Q: What does transition-state theory on HSE06-D3(BJ)//r²SCAN+rVV10 give for the ligand transfer F* + SiCl4 → Cl* + SiFCl3, which hands Cl to a top Ga atom (originally bonded to 5 F) on a-GaF3 (simulation cell with a 1.39 nm² cross-section parallel to the surface) (remark: r2SCAN+rVV10 missed its lab check on barriers; one site of one small amorphous model)?
A: The log10 r (r in s⁻¹ per free site) from the gas phase at 1 Torr, 150 °C is 0.4, the log10 r (r in s⁻¹ per free site) from the gas phase at 1 Torr, 250 °C is 0.5, the log10 r (r in s⁻¹ per free site) from the gas phase at 1 Torr, 350 °C is 0.5, the log10 of the surface reaction rate constant in s⁻¹ at 150 °C, from the adsorbed state is 5.1, the log10 of the surface reaction rate constant in s⁻¹ at 250 °C, from the adsorbed state is 6.3 and the log10 of the surface reaction rate constant in s⁻¹ at 350 °C, from the adsorbed state is 7.1.

Q: What does r2SCAN give for an In atom (bonded to 6 O; 3.78 Å from the defect) at an O vacancy holding one H (charge +1; as H on metal; the missing O was bonded to 1 In and 2 Zn; nearest metals Zn at 1.9 Å, Zn at 2.0 Å, In at 2.1 Å, In at 3.3 Å and Ga at 3.4 Å) in amorphous In-Ga-Zn oxide (In:Ga:Zn = 3:1:2) (remark: such values missed their lab check, which had only other elements; a learned potential made the glass)?
A: The indium-115 quadrupolar coupling C_Q is -256 MHz and the η (EFG) is 0.38.

Q: What does PBE0-D3(BJ)/SMD//B3LYP-D4 give for the Zr-O bond-breaking reaction in wet etching of Zr silicate by aqueous HCl (cluster model ZrF3-OSi(OH)3) (microsolvated by 3 additional H2O, c(preassociated etchant) = 1 mol/L, entering ligand first adds to the metal center) (remark: this method missed its lab check; includes the metal's uptake of water; the metal may hold too few waters; forms with a further bridge, which can be much lower, were left out)?
A: The ΔG(separated reactants → reactant complex) at 25 °C is -56.0 kJ/mol, the ΔG_TS1 relative to the sum of the isolated reactants (Zr–Cl bond making, T = 25 °C) is -11.0 kJ/mol, the ΔG for forming the first intermediate, with the bond unbroken and a new non-water ligand on the metal, from the separate reactants at 25 °C is -44.0 kJ/mol, the G(INT2) − G(separated reactants) at 25 °C (bond intact, new non-aqua ligand on the metal) is -50.9 kJ/mol, the free energy of the third transition state (Zr-O bond breaking) with respect to the isolated reactants at 25 °C is -18.5 kJ/mol and the G(product complex) − G(separated reactants) at 25 °C is -53.4 kJ/mol.

Task: estimate the r²SCAN+rVV10 on rev-vdW-DF2 geometries result for an ordered monolayer of C6H6O (R-OH → RO* + ½ H2, R = phenyl) on bare Rh(111) (3.22 molecules per nm², 1 per cell) (remark: not checked against measurements).
Answer: grafting energy per molecule from the vapour onto the ungrafted surface (favourable when negative) -0.99 eV and surface work function prior to functionalisation 5.25 eV

Q: What does r2SCAN give for interstitial Ru in Si2CN4 in Aea2?
A: The shortest Ru–N bond length, q = +3 is 2.07 Å, the shortest Ru–N bond length, q = +1 is 2.15 Å, the shortest Ru–N bond length, q = 0 is 2.10 Å, the shortest Ru–C bond length, q = -2 is 1.92 Å, the shortest Ru–C bond length, q = -3 is 2.01 Å and the shortest Ru–C bond length, q = -4 is 1.98 Å.

Task: estimate the r²SCAN+rVV10//rev-vdW-DF2 result for gaseous AuC10H17N2 in the saturated vapor over solid Au2(C10H17N2)2 (C10H17N2 has SMILES CC1(C)CC2CC(C)(C)[N-]C2=N1) (molecular crystal, space group Pbca, Z = 4) (remark: the same calculation in rev-vdW-DF2 missed its lab check on differences between like compounds; melting and decomposition are ignored).
Answer: mole fraction at the temperature giving a vapor pressure of 1 Torr 9.2e-18

Q: What does r²SCAN+rVV10 give for a neutral Be atom on In's site in clean In-adatom InN(0001)-(2×2) surface (cell cross-section 1.30 nm² parallel to the surface) (remark: this method missed its lab check; the polar slab has an unscreened field; the reference's carrier lies at the surface, so it depends on that one's depth)?
A: The segregation energy E(adatom-bearing top-layer site) − E(atomic layer 5) is -1.05 eV, the ΔE(5 → 1, threefold site) for segregation between atomic layers (negative if favourable) is -1.00 eV and the relative energy of the impurity in the third vs. the fifth atomic layer (negative if the third is more stable) is -0.20 eV.

Task: estimate the r2SCAN result for an O atom (bonded to 1 In and 3 Zn; 3.79 Å from the defect) at an O vacancy (charge 0; the missing O was bonded to 4 Zn; nearest metals Zn at 1.6 Å, Zn at 1.8 Å, Zn at 1.9 Å, Zn at 2.1 Å and Zn at 3.5 Å) in amorphous In-Zn oxide (In:Zn = 1:3) (remark: such values missed their lab check; a learned potential made the glass; the sign means little, as η is near 1).
Answer: ¹⁷O quadrupolar coupling constant C_Q -2.59 MHz and η (EFG) 0.92

Task: estimate the binary-encounter-Bethe (BEB) theory on Hartree-Fock orbitals with an ωB97M-V threshold result for gaseous In(OAc)3 (name: tris(acetato)indium) (remark: this method missed its lab check).
Answer: peak electron-impact TICS 23.3 Å²

Q: What does binary-encounter-Bethe (BEB) theory on Hartree-Fock orbitals with an ωB97M-V threshold give for gaseous SeH(NiPr2) (name: (diisopropylamido)hydridoselenium) (remark: this method missed its lab check)?
A: The peak electron-impact TICS is 22.5 Å².

Q: What does PBEsol ΔSCF on r²SCAN+rVV10 geometries give for a C atom (in CO; bonded to O, and to 3 Co of the surface) of reacted COS (split into CO (on Co) and S (on Co)) on clean Co(0001) (surface coverage 1.19 nm⁻²) (remark: not checked against measurements; other products may be lower)?
A: The C 1s CLS with the bare substrate's work function added, vs. gaseous COS (C site bonded to O and S) is -4.81 eV.

Q: What does ωB97M-V//r²SCAN+rVV10 give for the ligand transfer F* + SiCl(CH3)3 → Cl* + SiF(CH3)3, which hands Cl to a top Ga atom (originally bonded to 3 F and 2 O) on fluorinated beta-Ga2O3(010), 11.6 F/nm² (simulation cell with a 1.37 nm² cross-section parallel to the surface) (remark: r2SCAN+rVV10 missed its lab check on barriers; a more strongly bound state lies off this path; the surface is metastable, as it has a lower form)?
A: The overall activation energy with desorption included, taken as the largest climb from any state to a later one is 0.95 eV.

Task: estimate the r²SCAN on r²SCAN+rVV10 geometries result for a C atom (in CH3; bonded to 3 H, and to Ru of the surface) of the adsorbed product of the step InMe3 → InMe2* + Me* on Ru(0001) with a quarter monolayer of atomic oxygen adsorbed at hcp hollows in a (2×2) arrangement (surface coverage 0.99 nm⁻²) (remark: the product may have lower forms).
Answer: Bader atomic charge q(C) in the electronic ground state -0.30 e, C Bader charge (core-hole state, incl. hole charge) -1.14 e and Bader electron gain ΔN of the adsorbate in response to core ionization (overestimates the transferred charge) 0.60

Task: estimate the r²SCAN ΔSCF result for As on Ga's site next to Se on As's site in zinc-blende GaAs in F-43m (charge +1, atom: As with 3 As at 2.49 Å and 1 Se at 3.02 Å, part of the defect) (remark: such values missed their lab check; one k-point can split like atoms by about 0.3 eV).
Answer: ΔEB(As 3d) relative to the perfect crystal 1.11 eV, initial-state contribution to the As 3d core-level shift relative to the perfect crystal 1.18 eV and final-state contribution to the As 3d core-level shift relative to the perfect crystal -0.07 eV

Task: estimate the RPBE result for tantalum trialuminide (TaAl3) in No. 139 (D022 structure, shear on the (001) plane in the [110] direction, remaining stresses relaxed to zero) (remark: past the first instability in r2SCAN).
Answer: true (Cauchy) shear stress when sheared by 21% 14.6 GPa, true (Cauchy) shear stress when sheared by 24.5% 14.8 GPa, true (Cauchy) shear stress when sheared by 28% 14.7 GPa, true (Cauchy) shear stress when sheared by 31.5% 14.6 GPa and true (Cauchy) shear stress when sheared by 35% 14.2 GPa

Task: estimate the r²SCAN ΔSCF on r²SCAN+rVV10 geometries result for a surface O atom (bonded to H and Si, and to Ga of the adsorbate; donating an H bond to O; 0.1 Å below the adsorbate-free surface's top heavy atom) beside intact adsorbed GaCl3 on α-quartz SiO2(0001) with 9.7 geminal silanols per nm² (coverage 0.70 per nm²) (remark: its lab check passed, but had no case like this).
Answer: binding energy Eb of the oxygen 1s level with respect to the vacuum level of the surface without adsorbates (calibrated to one measured line) 538.98 eV, ΔBE(O 1s) vs. the substrate peak 0.98 eV, initial-state component of the O 1s binding energy shift with respect to the substrate line 1.06 eV and final-state term of ΔEB(O 1s) relative to the substrate peak -0.08 eV